Computed values

## RbZnP (P63/mmc), (11-20)-oriented surface, film 6.1 angstroms in thickness
PET-OMat-S (machine-learned potential) results
surface energy: 0.38 J/m²

## lacroixite (NaAlPO4F), As replacing P (As_P), substitution level 1/4
DD-r²SCANH results
calculated widest gap near the Fermi level: 9.730 eV
calculated gap between filled and empty levels: 9.730 eV

## ZrAu (P4/nmm), Ag replacing Au (Ag_Au), substitution level 1/16
PBEsol results
substitution energy: 0.82 eV

## Ta4NbMoC3 (P3m1), neutral Mo vacancy, 36-atom cell, from the pure elements
HSE06 results
remark: doubtful: it includes the strain energy of another functional's geometry
formation energy: 4.21 eV

## Cd3ZnTe4 (Pm), neutral Te vacancy (site 3 of 4), 32-atom cell, from the pure elements
optB86b-vdW results
remark: doubtful: it includes the strain energy of another functional's geometry
formation energy: 2.39 eV

## Ag2TeS3 (Cc), (010)-oriented surface, film 17.0 angstroms in thickness
r2SCAN results
calculated smallest direct gap: 1.724 eV

## RbCrCl3 (P-1), neutral Cr-site vacancy (V_Cr) (4-fold site), 30 atoms per supercell, pure elements as reference
r2SCAN results
remark: not the ground state
formation energy: 0.32 eV

## ScTaN2O (Ima2)
PBEsol results
volume: 11.5 Å³ per atom

## HfRu3C (Pm-3m)
optB88-vdW results
density of states within about 0.4 eV of the Fermi level: 0.340 states/eV per atom

## stannite copper cadmium tin sulfide, Sr replacing Cd (Sr_Cd), substitution level 1/4
HSE06 results
calculated gap between filled and empty levels: 1.079 eV

## K3InCl6 (R-3), neutral interstitial Cu (Cu_i), 30 atoms per supercell, pure elements as reference
r²SCAN+rVV10 results
remark: doubtful: it includes the strain energy of another functional's geometry
formation energy: 1.86 eV

## kesterite-type CZTS, Si replacing Zn (Si_Zn), substitution level 1/4
HSE06 results
calculated gap between filled and empty levels: 0.000 eV

## Na2PbI4 (Cmmm), Sr replacing Pb (Sr_Pb), substitution level 1/4
HSE06 results
calculated widest gap near the Fermi level: 3.687 eV
calculated gap between filled and empty levels: 3.687 eV

## Hf3Ta2Ge3 (P63/mcm), Sn replacing Ge (Sn_Ge), substitution level 1/12
HSE06 results
remark: doubtful: it includes the strain energy of another functional's geometry
substitution energy: 1.22 eV

## CsMgAgS2 (Cmme)
r2SCAN results
median energy of the optical transitions: 6.489 eV

## Sc2N (P63mc), (11-20)-oriented surface, film 9.6 angstroms in thickness
r²SCAN+D3(BJ) results
remark: doubtful: the cells may differ in a second way, such as a distortion that only some of them made, so their differences needn't come from the stated change
surface energy: 2.01 J/m²